Calculated properties

formula & case & functional & remark & result \\
\hline
amorphous In-Ga-Zn oxide (In:Ga:Zn = 5:1:3) & O atom (bonded to 1 In and 2 Zn; to 2 In and 2 Zn without the defect; 1.67 Å from the defect) at interstitial H (charge +1; as a hydroxyl; nearest metals In at 2.5 Å, Ga at 2.5 Å, Zn at 2.9 Å, In at 2.9 Å and In at 3.1 Å) & LAK on r²SCAN geometries & such values missed their lab check; a learned potential made the glass; includes a lasting rearrangement of the glass; the sign means little, as η is near 1 & ¹⁷O quadrupolar coupling constant C_Q 2.34 MHz \\
am-InGaZnO4 & O atom (bonded to 2 In, 1 Ga and 1 Zn; 2.82 Å from the defect) at an O vacancy holding one H (charge -1; as H on metal; the missing O was bonded to 1 In, 1 Ga and 1 Zn; nearest metals Zn at 1.7 Å, In at 1.9 Å, Ga at 2.3 Å, Ga at 2.6 Å and Ga at 3.1 Å) & HSE06 on r²SCAN geometries & such values missed their lab check; a learned potential made the glass; it may ionize in a larger cell; metals trap two of the electrons, and in HSE06 such forms are almost never as stable as charge +1 & ¹⁷O quadrupolar coupling constant C_Q 3.77 MHz \\
amorphous In-Zn oxide (In:Zn = 2:1) & O atom (bonded to 4 In; 3.45 Å from the defect) at interstitial H (charge -1; as a hydroxyl; nearest metals In at 2.2 Å, In at 2.5 Å, Zn at 2.5 Å, In at 2.9 Å and Zn at 3.2 Å) & LAK on r²SCAN geometries & such values missed their lab check; a learned potential made the glass; it may ionize in a larger cell; metals trap two of the electrons, and in HSE06 such forms are almost never as stable as charge +1 & ¹⁷O quadrupolar coupling constant C_Q 2.23 MHz \\
amorphous indium gallium oxide with an atomic In:Ga ratio of 1:5 & O atom (bonded to 3 Ga; 3.16 Å from the defect) at an O vacancy holding one H (charge -1; as H on metal; the missing O was bonded to 3 Ga; nearest metals Ga at 1.8 Å, Ga at 1.8 Å, Ga at 2.6 Å, Ga at 3.4 Å and Ga at 3.5 Å) & DFT (r2SCAN) & such values missed their lab check; a learned potential made the glass; metals trap two of the electrons, and in HSE06 such forms are almost never as stable as charge +1; includes a lasting rearrangement of the glass & ¹⁷O quadrupolar coupling constant C_Q 5.21 MHz; electric field gradient asymmetry parameter 0.34 \\
a-In–Ga–Zn–O with cation ratio In:Ga:Zn = 1:2:1 & O atom (bonded to 2 In, 1 Ga and 1 Zn; 3.59 Å from the defect) at interstitial H (charge +1; as a hydroxyl; nearest metals Zn at 2.4 Å, Ga at 2.5 Å, In at 2.7 Å, Zn at 2.8 Å and Zn at 2.9 Å) & DFT (r2SCAN) & such values missed their lab check; a learned potential made the glass & ¹⁷O quadrupolar coupling constant C_Q -3.51 MHz; electric field gradient asymmetry parameter 0.43 \\
amorphous In2O3 & O atom (bonded to 3 In; 2.79 Å from the defect) at an O vacancy holding two H (charge 0; as two H on metals; the missing O was bonded to 4 In; nearest metals In at 2.1 Å, In at 2.2 Å, In at 2.4 Å, In at 2.9 Å and In at 3.9 Å) & LAK on r²SCAN geometries & such values missed their lab check; a learned potential made the glass & ¹⁷O quadrupolar coupling constant C_Q 4.75 MHz \\
amorphous indium zinc oxide with an atomic In:Zn ratio of 5:1 & O atom (bonded to 4 In; 3.87 Å from the defect) at interstitial H (charge +1; as a hydroxyl; nearest metals Zn at 2.4 Å, In at 2.6 Å, In at 2.7 Å, In at 3.0 Å and In at 3.1 Å) & LAK on r²SCAN geometries & such values missed their lab check; a learned potential made the glass & ¹⁷O quadrupolar coupling constant C_Q 2.68 MHz \\
amorphous indium gallium oxide with an atomic In:Ga ratio of 3:1 & O atom (bonded to 3 In; to 4 In without the defect; 2.70 Å from the defect) at an O vacancy holding one H (charge +1; as H on metal; the missing O was bonded to 3 In and 1 Ga; nearest metals In at 2.0 Å, In at 2.1 Å, Ga at 2.1 Å, In at 2.7 Å and Ga at 3.7 Å) & HSE06 on r²SCAN geometries & such values missed their lab check; a learned potential made the glass & ¹⁷O quadrupolar coupling constant C_Q 7.03 MHz \\
a-In–Ga–Zn–O with cation ratio In:Ga:Zn = 2:1:2 & O atom (bonded to 2 In and 1 Ga; 2.74 Å from the defect) at interstitial H (charge -1; as H on metal; nearest metals Zn at 1.7 Å, Zn at 1.7 Å, In at 3.2 Å, In at 3.2 Å and Zn at 3.5 Å) & HSE06 on r²SCAN geometries & such values missed their lab check; a learned potential made the glass; usually not the lowest form at this charge & ¹⁷O quadrupolar coupling constant C_Q 6.35 MHz \\
amorphous In-Ga-Zn oxide (In:Ga:Zn = 3:2:1) & O atom (bonded to 2 In and 1 Ga; 3.94 Å from the defect) at interstitial H (charge -1; as a hydroxyl; nearest metals Ga at 2.3 Å, Ga at 2.5 Å, In at 2.6 Å, In at 3.1 Å and In at 3.2 Å) & LAK on r²SCAN geometries & such values missed their lab check; a learned potential made the glass; metals trap two of the electrons, and in HSE06 such forms are almost never as stable as charge +1; includes a lasting rearrangement of the glass & ¹⁷O quadrupolar coupling constant C_Q 5.37 MHz \\
amorphous indium gallium oxide with an atomic In:Ga ratio of 1:1 & O atom (bonded to 1 In and 2 Ga; 3.01 Å from the defect) at interstitial H (charge -1; as H on metal; nearest metals In at 1.8 Å, In at 2.0 Å, Ga at 3.1 Å, Ga at 3.5 Å and Ga at 3.7 Å) & LAK on r²SCAN geometries & such values missed their lab check; a learned potential made the glass; usually not the lowest form at this charge & ¹⁷O quadrupolar coupling constant C_Q 4.98 MHz \\
amorphous indium zinc oxide with an atomic In:Zn ratio of 1:5 & O atom (bonded to 1 In and 3 Zn; 3.99 Å from the defect) at interstitial H (charge -1; as H on metal; nearest metals Zn at 1.7 Å, Zn at 1.7 Å, Zn at 2.9 Å, Zn at 3.1 Å and Zn at 3.2 Å) & LAK on r²SCAN geometries & such values missed their lab check; a learned potential made the glass; usually not the lowest form at this charge & ¹⁷O quadrupolar coupling constant C_Q 3.04 MHz \\
amorphous indium zinc oxide with an atomic In:Zn ratio of 1:2 & O atom (bonded to 2 In and 3 Zn at 2.08 to 2.29 Å), defect-free, quenched sample 7 & HSE06 on r²SCAN geometries & such values missed their lab check; a learned potential made the glass & ¹⁷O quadrupolar coupling constant C_Q -2.68 MHz \\
am-Ga2O3 & O atom (bonded to 3 Ga; 3.96 Å from the defect) at an O vacancy (charge +2; the missing O was bonded to 3 Ga; nearest metals Ga at 1.6 Å, Ga at 2.1 Å, Ga at 2.2 Å, Ga at 3.1 Å and Ga at 3.3 Å) & LAK on r²SCAN geometries & such values missed their lab check; a learned potential made the glass; includes a lasting rearrangement of the glass & ¹⁷O quadrupolar coupling constant C_Q -5.26 MHz \\
amorphous gallium zinc oxide with an atomic Ga:Zn ratio of 1:1 & O atom (bonded to 2 Ga and 1 Zn at 1.83 to 2.05 Å) (the higher in coupling of 2 such), defect-free, quenched sample 5 & DFT (r2SCAN) & such values missed their lab check; a learned potential made the glass & ¹⁷O quadrupolar coupling constant C_Q 6.44 MHz; electric field gradient asymmetry parameter 0.32 \\
amorphous In-Ga-Zn oxide (In:Ga:Zn = 2:1:3) & O atom (bonded to 2 In and 1 Ga; 2.68 Å from the defect) at an O vacancy (charge +2; the missing O was bonded to 2 In and 2 Zn; nearest metals In at 2.3 Å, In at 2.6 Å, Zn at 2.7 Å, Zn at 3.0 Å and Zn at 3.1 Å) & LAK on r²SCAN geometries & such values missed their lab check; a learned potential made the glass & ¹⁷O quadrupolar coupling constant C_Q 3.02 MHz \\
amorphous In-Ga-Zn oxide (In:Ga:Zn = 4:1:1) & O atom (bonded to 3 In; 3.83 Å from the defect) at an O vacancy (charge +2; the missing O was bonded to 3 In; nearest metals In at 2.3 Å, In at 2.4 Å, In at 2.8 Å, In at 3.6 Å and In at 3.6 Å) & DFT (r2SCAN) & such values missed their lab check; a learned potential made the glass; includes a lasting rearrangement of the glass & ¹⁷O quadrupolar coupling constant C_Q 5.83 MHz; electric field gradient asymmetry parameter 0.26 \\
amorphous gallium zinc oxide with an atomic Ga:Zn ratio of 1:5 & O atom (bonded to 5 Zn at 1.94 to 2.26 Å), defect-free, quenched sample 7 & HSE06 on r²SCAN geometries & such values missed their lab check; a learned potential made the glass & ¹⁷O quadrupolar coupling constant C_Q 2.54 MHz \\
amorphous In-Ga oxide (In:Ga = 2:1) & O atom (bonded to 3 In and 1 Ga at 2.08 to 2.15 Å), defect-free, quenched sample 8 & HSE06 on r²SCAN geometries & such values missed their lab check; a learned potential made the glass & ¹⁷O quadrupolar coupling constant C_Q -2.79 MHz \\
amorphous Ga-Zn oxide (Ga:Zn = 5:1) & O atom (bonded to 3 Ga; 3.79 Å from the defect) at interstitial H (charge -1; as a hydroxyl; nearest metals Zn at 2.3 Å, Ga at 2.3 Å, Ga at 2.4 Å, Ga at 2.7 Å and Ga at 3.0 Å) & DFT (r2SCAN) & such values missed their lab check; a learned potential made the glass; metals trap two of the electrons; includes a lasting rearrangement of the glass & ¹⁷O quadrupolar coupling constant C_Q 4.09 MHz; electric field gradient asymmetry parameter 0.24 \\
a-In–Ga–Zn–O with cation ratio In:Ga:Zn = 2:3:1 & O atom (bonded to 2 In and 1 Ga; 2.71 Å from the defect) at an O vacancy holding one H (charge +1; as H on metal; the missing O was bonded to 1 In, 2 Ga and 1 Zn; nearest metals Ga at 1.8 Å, Zn at 2.2 Å, In at 2.4 Å, Ga at 3.1 Å and Zn at 3.5 Å) & LAK on r²SCAN geometries & such values missed their lab check; a learned potential made the glass; includes a lasting rearrangement of the glass & ¹⁷O quadrupolar coupling constant C_Q 4.55 MHz \\
a-In–Ga–Zn–O with cation ratio In:Ga:Zn = 1:4:1 & O atom (bonded to 1 In and 3 Ga; 3.73 Å from the defect) at interstitial H (charge +1; as a hydroxyl; nearest metals Zn at 2.4 Å, Ga at 2.5 Å, Ga at 2.5 Å, In at 2.7 Å and In at 2.8 Å) & HSE06 on r²SCAN geometries & such values missed their lab check; a learned potential made the glass & ¹⁷O quadrupolar coupling constant C_Q 3.01 MHz \\
a-In–Ga–Zn–O with cation ratio In:Ga:Zn = 1:1:4 & O atom (bonded to 1 In and 2 Zn; to 1 In and 3 Zn without the defect; 1.87 Å from the defect) at an O vacancy (charge +2; the missing O was bonded to 1 In and 3 Zn; nearest metals Zn at 1.8 Å, Zn at 2.0 Å, Zn at 2.2 Å, In at 2.4 Å and Ga at 3.5 Å) & LAK on r²SCAN geometries & such values missed their lab check; a learned potential made the glass & ¹⁷O quadrupolar coupling constant C_Q 5.29 MHz \\
a-In–Ga–Zn–O with cation ratio In:Ga:Zn = 1:1:2 & O atom (bonded to 2 In and 1 Ga; 3.96 Å from the defect) at interstitial H (charge -1; as a hydroxyl; nearest metals Zn at 2.5 Å, Zn at 2.6 Å, Ga at 2.7 Å, In at 2.9 Å and Zn at 3.0 Å) & DFT (r2SCAN) & such values missed their lab check; a learned potential made the glass; metals trap two of the electrons, and in HSE06 such forms are almost never as stable as charge +1; includes a lasting rearrangement of the glass & ¹⁷O quadrupolar coupling constant C_Q 4.08 MHz; electric field gradient asymmetry parameter 0.68 \\